Simulation summary

| Compound | Symmetry | System | Method | Remark | Result |
|---|---|---|---|---|---|
| Si₂H₆* → SiH₃SiH₂* + H* step on Si-terminated Mo₃Si(110) at a N(CH₃)₂ precoverage of 3.7 nm⁻² | - | 1.35 nm² cell | harmonic transition-state theory on r²SCAN+rVV10//rev-vdW-DF2 | the same calculation in rev-vdW-DF2 missed its lab check on clean surfaces' barriers; the layer rearranges into a higher form than its reference, and a lower one may exist; an adsorbate has partly split; the saddle has no imaginary mode on a rigid slab; the search may have missed a lower arrangement of the layer | log10 of the backward rate constant in s⁻¹ (300 °C, per site at unit coverages) 8.8 |
| amorphous phase of In-Ga-Zn-O with 10:1:1 cation stoichiometry | - | O atom (neighbours Ga at 2.00 Å (which has 5 O), In at 2.09 Å (5 O), In at 2.15 Å (5 O), In at 2.36 Å (6 O)), defect-free, quenched sample 6, 1 eV broadening, energy scale calibrated to ZnO's measured peak | r²SCAN with a full core hole | such values missed their lab check; a learned potential made the glass | onset of the O K-edge absorption (where the cross-section reaches 0.25 Mb) 531.49 eV; centroid of the O K-edge absorption (over 528 to 548 eV) 538.49 eV; peak energy of the O K-edge absorption (1st of 2 peaks) 533.6 eV; peak energy of the O K-edge absorption (2nd of 2 peaks) 538.7 eV |
| reaction HF + Si(OH)₃(Si(SiH₃)₃) → SiF(OH)₃ + SiH(SiH₃)₃ in aqueous solution | - | undissociated molecules at 1 mol/L in pure water, no explicit solvent | ωB97M-V/C-PCM//B3LYP-D4 | checked against only a few measurements | Gibbs energy of reaction at 25 °C -149.0 kJ/mol |
| Bi₃SbTe₆ | R3̄m | Si_Te, an ordered alloy, on the 6c site with 3 Bi neighbours at a mean 3.07 Å | HSE | this method missed its lab check | lowest stable charge -2 e |
| one adsorbed V atom on an Hf(0001) substrate | - | - | RPBE | the same calculation in r2SCAN+rVV10 missed its lab check on metal adatoms; the slab's magnetism may be an artefact | adsorption energy from the free atom (negative if bound) -3.641 eV |
| clean AlN(0001)-(2×2) surface with Al adatoms | - | reaction AlCl3(g) → AlCl2* + Cl* (dissociative adsorption; AlCl2 goes to the Al adatom and Cl to the Al rest atom) at an adatom and the nearest rest atom (bare Al and bare Al), 1.00 nm² cell | RPBE//r²SCAN+rVV10 | r2SCAN+rVV10 missed its lab check on barriers; a barrierless path may exist; a lower path may exist; one fragment hasn't reached its own site; other bonds change too; the saddle may be that of another motion | reverse barrier 0.32 eV |
| copper (100) surface, bare before adsorption, with 1.0 × 10¹⁴ S atoms/cm² adsorbed | - | reaction S(g) → S(surface), 1.01 nm² cell | RPBE//r²SCAN+rVV10 | r2SCAN+rVV10 missed its lab check | mean reaction energy (from zero up to this coverage) -4.32 eV |
| NH₂/NH-terminated β-Si₃N₄(0001) (6.0 NH₂/nm², 6.0 NH/nm²) | - | etch step (*N)2(*NH)Si(OCH3) + HF(g) + H2O(g) → (*N)2(*NH)SiF + CH3OH(g) + H2O(g) (HF replacing OCH3, with H2O as the proton's relay), 1.50 nm² cell | transition-state theory on rev-vdW-DF2//r²SCAN+rVV10 | r2SCAN+rVV10 missed its lab check on barriers; a lower path may exist; a proton is already shared or passed in the adsorbed state | log10 of the rate constant of crossing the barrier in s⁻¹ (from the adsorbed state, 25 °C) -20.7; log10 of the rate constant of crossing the barrier in s⁻¹ (from the adsorbed state, 250 °C) -7.2; log10 of the rate constant of crossing the barrier in s⁻¹ (from the adsorbed state, 600 °C) 0.0 |
| AlI₃(ads) → AlI₂(ads) + I(ads) on Al-terminated Ni₂Al₃(101̄1) | - | - | harmonic transition-state theory on optB88-vdW//rev-vdW-DF2 | the same calculation in rev-vdW-DF2 missed its lab check on barriers; it probably has a faster way to split | log10 of the forward rate constant in s⁻¹ (200 °C) 10.1; log10 of the forward rate constant in s⁻¹ (300 °C) 10.6; log10 of the forward rate constant in s⁻¹ (400 °C) 10.9; log10 of the backward rate constant in s⁻¹ (300 °C, per site at unit coverages) 9.6; log10 of the reaction probability per collision from the gas (300 °C) 0.0 |
| amorphous Ga-Zn-O with Ga:Zn = 5:1 | - | metal atom (of those within 4 Å) whose 1s level changes most at interstitial H (charge +1) | LAK on r²SCAN geometries | such values missed their lab check; a learned potential made the glass; some sites include a lasting rearrangement of the glass | size of the quadrupole coupling C_Q of ⁶⁷Zn (mean over 11 sites where that is Zn) 27.0 MHz; size of the quadrupole coupling C_Q of ⁶⁷Zn (lowest of 11 sites where that is Zn) 12.3 MHz; size of the quadrupole coupling C_Q of ⁶⁷Zn (highest of 11 sites where that is Zn) 46.7 MHz; scatter (1σ) of the size of the quadrupole coupling C_Q of ⁶⁷Zn (over 11 sites where that is Zn) 12.7 MHz; size of the quadrupole coupling C_Q of ⁶⁷Zn (mean over the 3 sites where it's bonded to 3 O) 43.0 MHz; size of the quadrupole coupling C_Q of ⁶⁷Zn (mean over the 5 sites where it's bonded to 4 O) 25.5 MHz |
| amorphous phase of In-Ga-Zn-O with 1:3:6 cation stoichiometry | - | O atom (bonded to 4 Zn; 3.01 Å from the defect) at an O vacancy (charge +2; the missing O was bonded to 1 Ga and 2 Zn; nearest metals Zn at 2.3 Å, Zn at 2.4 Å, Ga at 2.5 Å, Zn at 2.9 Å and Ga at 3.0 Å) | LAK on r²SCAN geometries | such values missed their lab check; a learned potential made the glass | quadrupole coupling C_Q of ¹⁷O 1.98 MHz |
| monoclinic ZrO2 | P21/c | Cl on O's site next to Sc on Zr's site, charge -1, spin 1/2, on the O site with 3 Zr at a mean 2.09 Å, about C1 symmetry, nucleus: Zr with 7 O at 2.05 to 2.30 Å, 5.6 Å from the atom with the most spin | HSE | hardly checked against measurements for such a metal; the orbital term is left out, and may be large; the isotropic part lacks core polarization | axial ⁹¹Zr hyperfine coupling b (A∥ = a + 2b) 0.34 MHz |